PBEsol+DMFT gives NbCo5 intermetallic (Cmmm, no. 65) a calculated Eg of 0.00 eV.
OFR2 gives a neutral Si monovacancy in BaAl2Si2 (barium aluminum silicide) (I4/mmm, no. 139) (25-atom supercell, referenced to the pure elements) (remark: doubtful: it includes the strain energy of another functional's geometry) an energy of formation of 1.00 eV.
HSE06 predicts that the (10-10) surface of Ti3Ir2Ge3 (titanium iridium germanide) (P-62m, no. 189) (18.3 Å thick) has a calculated Eg of 0.00 eV.
LDA gives tin ditelluride (SnTe2) (P63mc, no. 186) a density of electronic states g(E) within roughly 0.4 eV on either side of the Fermi level of 0.552 states/eV per atom.
r2SCAN+rVV10 predicts that V2WSi6 (C222) has a density of electronic states g(E) within roughly 0.4 eV on either side of the Fermi level of 0.390 states/eV per atom.
r2SCAN+D3(BJ) predicts that the (010) surface of ZnBi2F8 (C2/m) (11.0 Å film) has an electron affinity of 2.89 eV.
r2SCAN+rVV10 gives the (11-20) surface of SrGaSi (strontium gallium silicide) (P-6m2, no. 187) (22.9 Å thick) an E_vac − EF of 3.78 eV.
r2SCAN+rVV10 predicts that Sn substituting for Ga (site 3 of 7) in Ga7P5Sb2 (Cm) (1 in 21) has a calculated HOMO-LUMO energy gap ΔEHL of 0.000 eV.
r2SCAN+rVV10 gives Ge replacing O (site 3 of 4) in NbVO5 (niobium vanadium oxide) (Pnma, no. 62) (1-in-20 replacement) (remark: doubtful: differences from other cells or methods may come from unequal k-meshes, smearings or other settings) a maximum atom-resolved spin moment of 1.425 μB.
TASK gives a 2D sheet of CdSn2I6 (cadmium tin iodide) (C2/m, no. 12) (2 ML) an IP of 5.95 eV.
HSE12s predicts that Sr2ZnGa4Al3 intermetallic (P-4m2, no. 115) has a density of electronic states g(E) within roughly 0.4 eV on either side of the Fermi level of 0.207 states/eV per atom.
SevenNet-l3i5 (machine-learned potential) gives BaRu2O6 (Pbam) (remark: without LO-TO splitting) a maximum zone-center phonon frequency (no LO-TO splitting) of 616 1/cm.
r2SCAN predicts that a neutral Pt monovacancy (next to 4 In and 8 Pt) in WPt6In intermetallic (P4/mmm, no. 123) (32-atom supercell) has a density of electronic states g(E) within roughly 0.4 eV on either side of the Fermi level of 0.609 states/eV per atom.
HSE06 gives the (110) surface of Zr3Pd5 intermetallic (P4/mmm, no. 123) (4.9 Å thick) (remark: doubtful: it includes the strain energy of another functional's geometry) a surface energy per unit area of 1.52 J/m^2.
r2SCAN gives the (10-10) surface of Mn2AlO6 (manganese aluminum oxide) (P-31m, no. 162) (8.1 Å thick) a density of electronic states g(E) within roughly 0.2 eV on either side of the Fermi level of 0.244 states/eV per atom, a spin polarization around the Fermi energy of 100 % and a maximum atom-resolved spin moment of 2.506 μB.
PBEsol gives inverse Heusler Mn2FeAl (remark: doubtful) a calculated Eg of 0.00 eV.